Calculated properties

HSE06+rVV10 on r2SCAN+rVV10 geometries gives one Ru atom on free-standing monolayer graphene with a single C vacancy at 6% biaxial stretching (remark: not checked against measurements; assumes that the spin changes freely; leaving the opening costs more) a penetration barrier through the sheet from the landing site of 1.42 eV.

r2SCAN+rVV10 predicts that one Na adatom on unsupported graphene with a four-atom hole (a C and its three first neighbours) whose 6 dangling bonds are each passivated by one H (remark: not checked against measurements) has a penetration barrier through the sheet from the landing site of 0.64 eV.

rev-vdW-DF2 on r2SCAN+rVV10 geometries gives one W atom on a free-standing h-BN monolayer with a four-atom vacancy (one N atom plus its three nearest neighbors removed) (remark: not checked against measurements; leaving the opening costs more; this method shows no barrier at that structure) a penetration barrier through the sheet from the landing site of -0.07 eV.

r2SCAN+rVV10 gives one Cr atom on a free-standing h-BN monolayer with a four-atom vacancy (one N atom plus its three nearest neighbors removed) (remark: not checked against measurements; the atom falls into the opening, which then holds it; leaving the opening costs more) a penetration barrier through the sheet from the landing site of 0.00 eV.

RPBE on r2SCAN+rVV10 geometries predicts that one Hf atom on free-standing pristine monolayer 1T-PtS2 (remark: not checked against measurements; a trap on the path costs more to leave) has a penetration barrier through the sheet from the landing site of 0.18 eV.

RPBE on r2SCAN+rVV10 geometries predicts that K single atom on free-standing 1H-phase MoS2 monolayer with one Re dopant occupying one Mo site (remark: not checked against measurements) has a penetration barrier through the sheet from the landing site of 10.58 eV.

rev-vdW-DF2 on r2SCAN+rVV10 geometries gives one Sr atom on free-standing monolayer h-BN with a single N vacancy (remark: not checked against measurements) a through-layer migration barrier for an atom landing on the upper face, relative to its landing site of 6.16 eV and an out-of-plane diffusion barrier across the sheet from the bottom side, from the landing site of 6.16 eV.

r2SCAN+rVV10 gives a single Ir adatom on suspended single-layer 1H-MoS2 in which one vertical S pair is replaced by O (remark: not checked against measurements) a penetration barrier through the sheet from the landing site of 2.99 eV.

RPBE on r2SCAN+rVV10 geometries gives single W atom on freestanding pristine monolayer WS2 in the 1H phase (remark: not checked against measurements; a trap on the path costs more to leave; assumes that the spin changes freely) a penetration barrier through the sheet from the landing site of 2.31 eV.

RPBE on r2SCAN+rVV10 geometries predicts that one Cu atom on free-standing graphene with a divacancy whose 4 rim atoms are replaced by O (remark: not checked against measurements) has a penetration barrier through the sheet from the landing site of 0.61 eV.

HSE06+rVV10 on r2SCAN+rVV10 geometries predicts that one cobalt adatom on free-standing graphene bearing a Stone-Wales defect (remark: not checked against measurements) has a penetration barrier through the sheet from the landing site of 3.29 eV.

HSE06+rVV10 on r2SCAN+rVV10 geometries predicts that one Ti atom on free-standing monolayer 1H-WS2 with two S vacancies, one in each face and as close as they can be (remark: not checked against measurements) has a penetration barrier through the sheet from the landing site of 4.26 eV.

RPBE on rev-vdW-DF2 geometries predicts that one Cu atom on free-standing pristine monolayer 1H-TaS2 (remark: not checked against measurements) has a penetration barrier through the sheet from the landing site of 3.27 eV.

HSE06+rVV10 on r2SCAN+rVV10 geometries gives isolated Fe atom on a suspended pristine GaS monolayer (remark: not checked against measurements; a trap on the path costs more to leave) a penetration barrier through the sheet from the landing site of 0.01 eV.

HSE06+rVV10 on r2SCAN+rVV10 geometries predicts that one Rh atom on free-standing pristine monolayer 1H-MoS2 (remark: not checked against measurements) has a penetration barrier through the sheet from the landing site of 3.83 eV.

r2SCAN+rVV10 predicts that single Ag atom on freestanding monolayer 1H-WSe2 with one W and its six coordinating Se atoms removed (remark: not checked against measurements; the empty opening is metastable; the atom falls into the opening, which then holds it; leaving the opening costs more) has a penetration barrier through the sheet from the landing site of 0.00 eV.

r2SCAN+rVV10 predicts that one V atom on a free-standing InSe monolayer missing one Se atom from its upper face (remark: not checked against measurements; a trap on the path costs more to leave; from below, a trap on the path costs more to leave; leaving the opening costs more) has a through-layer migration barrier for an atom landing on the upper face, relative to its landing site of 0.69 eV and an out-of-plane diffusion barrier across the sheet from the bottom side, from the landing site of 0.36 eV.

rev-vdW-DF2 on r2SCAN+rVV10 geometries predicts that one W atom on suspended single-layer 1H-MoS2 with one O substituting for S on the upper side (remark: not checked against measurements; the atom pulls one of the sheet's from its place; a trap on the path costs more to leave; assumes that the spin changes freely) has a through-layer migration barrier for an atom landing on the upper face, relative to its landing site of 1.48 eV and an out-of-plane diffusion barrier across the sheet from the bottom side, from the landing site of 3.62 eV.

r2SCAN+rVV10 gives a single Ag atom on unsupported pristine trigonal-prismatic (1H) monolayer MoS2 at 6% equibiaxial tensile strain (remark: not checked against measurements) a penetration barrier through the sheet from the landing site of 2.46 eV.

rev-vdW-DF2 on r2SCAN+rVV10 geometries predicts that Ga adatom on a free-standing 1H-MoSe2 monolayer containing a single top-layer Se vacancy (remark: not checked against measurements; assumes that the spin changes freely) has a through-layer migration barrier for an atom landing on the upper face, relative to its landing site of 3.64 eV and an out-of-plane diffusion barrier across the sheet from the bottom side, from the landing site of 3.15 eV.

HSE06+rVV10 on r2SCAN+rVV10 geometries predicts that single W atom on freestanding monolayer 1H-MoSe2 with one Mo and its six coordinating Se atoms removed (remark: not checked against measurements; the empty opening is metastable; leaving the opening costs more) has a penetration barrier through the sheet from the landing site of 1.07 eV and an E_b for penetration through the sheet, from the most stable site of 1.47 eV.

RPBE on rev-vdW-DF2 geometries gives one K atom on free-standing monolayer 1H-TaS2 with one Ta vacancy (remark: not checked against measurements) a penetration barrier through the sheet from the landing site of 2.48 eV and an E_b for penetration through the sheet, from the most stable site of 2.60 eV.

r2SCAN+rVV10 gives W on free-standing pristine graphene under +2% biaxial strain (tensile) (remark: not checked against measurements; assumes that the spin changes freely) a penetration barrier through the sheet from the landing site of 4.99 eV.

rev-vdW-DF2 on r2SCAN+rVV10 geometries predicts that Nb (single atom) / free-standing 1L h-BN with one V_B (remark: not checked against measurements; assumes that the spin changes freely; leaving the opening costs more) has a penetration barrier through the sheet from the landing site of 1.32 eV.